hexagonal AlC<sub>4</sub>TaTi<sub>6</sub> (P-6m2), neutral Ti vacancy (site 1 of 3), 48-atom supercell, elemental reference states
functional: DFT-HSE06
remark: doubtful: it includes the strain energy of another functional's geometry
formation energy E<sub>f</sub>: 6.24 eV

monoclinic GeSeSnTe (Cc), (010) surface, 12.6-Å-thick slab
functional: DFT-HSE06
calculated direct gap E<sub>g</sub>,dir: 0.875 eV

monoclinic Ag<sub>2</sub>CdSeSiTe<sub>3</sub> (Cm), (010) surface, 8.8-Å-thick slab
functional: HISS+SOC
ionisation energy: 5.96 eV

RhPt3Pd3 (R-3), neutral Pd-on-Pt antisite, 28-atom cell
functional: DFT-r2SCAN
electronic density of states near the Fermi level (within about 0.4 eV): 1.562 states/eV per atom